Calculated properties

At the r²SCAN level, Al substituting for Si (9-fold site) in Zr₅Si₃ (Fmmm) (1 in every 12 substituted) shows a density of states within about 0.4 eV of the Fermi level of 0.903 states/eV per atom.

At the r2SCAN+rVV10 level, a neutral Ge vacancy in Y2Zn3Ge (Fmmm) (36-atom cell) shows a density of states within about 0.4 eV of the Fermi level of 0.533 states/eV per atom.

At the HSE level, the (110) facet of Ti₂TaMn (P4/mmm) (d_slab = 8.4 Å) shows a work function of 4.5 eV.

According to r²SCAN, Co₃Pt₂Al (P4/mmm) has a lattice constant a of 2.713 Å, a lattice constant c of 10.60 Å, a density of 12.64 g/cm³, a mean distance to the nearest neighbour of 2.583 Å and a shortest distance between two atoms of 2.513 Å.

According to HSE, Pb substituting for Al (site 3 of 3) in h-TiAl₂ (1 in every 24 substituted) (remark: doubtful: it includes the strain energy of another functional's geometry) has a substitution energy of 1.6 eV.

At the r²SCAN level, In substituting for Ca in perovskite calcium titanate (Pnma) (1 in every 8 substituted) shows a lattice constant a of 5.451 Å, a lattice constant b of 7.631 Å, a lattice constant c of 5.343 Å, a mean distance from the doped site to its 8 nearest neighbours of 2.421 Å and a change in volume per atom of -0.259 %.

According to r2SCAN+rVV10, In substituting for vanadium in karelianite (vanadium sesquioxide) (1 in every 16 substituted) (remark: doubtful: it includes the strain energy of another functional's geometry) has a substitution energy of 2.6 eV.

At the r²SCAN level, Mo₄Rh₈CoNi₃ (Cm) shows a formation energy of -0.2 eV per atom.

According to HISS, the (11-20) facet of RbZnP (P6₃/mmc) (d_slab = 8.1 Å) has an ionization energy of 4.0 eV.

At the HISS level, MoCu (P4/mmm) shows a density of states within about 0.2 eV of the Fermi level of 0.596 states/eV per atom and a mean Fermi velocity of 6.852 10⁵ m/s.

According to r²SCAN, Ni substituting for Ru (8-fold site) in NbRu2RhAl2 (P4mm) (1 in 8) has a density of states within about 0.4 eV of the Fermi level of 0.446 states/eV per atom.

According to HSE12s, the (100) facet of Ba₈Ca (I4/mmm) (d_slab = 19.1 Å) has a density of states within about 0.2 eV of the Fermi level of 1.528 states/eV per atom.